First-principles data

HgBeS2 (space group Cm, #8); DFT (r2SCAN); calculated least direct gap 1.49 eV; calculated band gap with spin-orbit coupling 1.48 eV
CaRhTeO6 (space group P312, #149); hybrid DFT (HSE06); calculated least direct gap 1.74 eV
AgPbInF6 (space group P4_2nm, #102); DFT (r2SCAN); calculated least direct gap 3.55 eV; calculated band gap with spin-orbit coupling 3.18 eV
BaNbVO6 (space group P3, #143); hybrid DFT (HSE06); calculated least direct gap 4.31 eV; calculated band gap with spin-orbit coupling 4.21 eV
CrAt3 (space group R-3); hybrid DFT (HSE06); calculated least direct gap 1.43 eV
K2Na3InCl6 (space group C2/m, #12); hybrid DFT (HSE06); calculated least direct gap 4.01 eV; calculated band gap with spin-orbit coupling 3.76 eV
Fr2YInCl6 (space group Fm-3m); hybrid DFT (HSE06); calculated least direct gap 4.00 eV; calculated band gap with spin-orbit coupling 3.98 eV; calculated least direct gap with spin-orbit coupling 3.98 eV
Rb3ErF6 (space group Fm-3m, #225); hybrid DFT (HSE06) (remark: 4f levels left out); calculated least direct gap 7.89 eV
NaSrInAs2 (space group C2/m, #12); hybrid DFT (HSE06); calculated least direct gap 0.84 eV; calculated band gap with spin-orbit coupling 0.81 eV
ZnIn2Se2S2 (space group P1, #1); r2SCAN+rVV10; calculated least direct gap 1.66 eV
BiOF (space group R-3m, #166); hybrid DFT (HSE06); calculated least direct gap 4.43 eV; calculated band gap with spin-orbit coupling 3.94 eV; calculated least direct gap with spin-orbit coupling 4.09 eV [expt.: BiOF (P4/nmm): band gap = 3.4 eV, band gap = 3.6 eV (approximate value)]
InSbS3 (space group Pnma, #62); hybrid DFT (HSE06); calculated least direct gap 2.28 eV; calculated band gap with spin-orbit coupling 2.10 eV; calculated least direct gap with spin-orbit coupling 2.24 eV
Be2MnCl6 (space group C2/c); hybrid DFT (HSE06); calculated least direct gap 5.97 eV
CaNbVO6 (space group P-31c, #163); hybrid DFT (HSE06); calculated least direct gap 3.68 eV; calculated band gap with spin-orbit coupling 3.57 eV
Sr2RuTaO6 (space group Fm-3m, #225); hybrid DFT (HSE06); calculated least direct gap 1.76 eV
BaCa4Cu2N4 (space group P4/ncc, #130); hybrid DFT (HSE06); calculated least direct gap 1.21 eV; calculated band gap with spin-orbit coupling 1.16 eV
CaLaAgTeSe2 (space group Cmcm); hybrid DFT (HSE06); calculated least direct gap 1.79 eV; calculated band gap with spin-orbit coupling 1.69 eV; calculated least direct gap with spin-orbit coupling 1.69 eV
Ba2LaFe3O8 (space group P4/mmm, #123); hybrid DFT (HSE06); calculated least direct gap 2.68 eV
AcSnRuO6 (space group P-31c, #163); hybrid DFT (HSE06); calculated least direct gap 2.85 eV
C16H12BrNO5S (space group P-1, #2); hybrid DFT (HSE06); calculated least direct gap 3.50 eV; calculated band gap with spin-orbit coupling 3.50 eV
Rb2Li4BiSb (space group Pmm2, #25); hybrid DFT (HSE06); calculated least direct gap 1.07 eV; calculated band gap with spin-orbit coupling 0.86 eV; calculated least direct gap with spin-orbit coupling 0.86 eV
K3ScSi2O7 (space group P63/mmc); GW (G₀W₀@r2SCAN); calculated least direct gap 6.39 eV; quasiparticle weight at valence top 0.79; quasiparticle weight at conduction bottom 0.87
Cs2RbCrH6 (space group Fm-3m, #225); hybrid DFT (HSE06); calculated least direct gap 4.77 eV
GaGe2Sb (space group I-42d); hybrid DFT (HSE06); calculated least direct gap 0.41 eV; calculated band gap with spin-orbit coupling 0.27 eV; calculated least direct gap with spin-orbit coupling 0.27 eV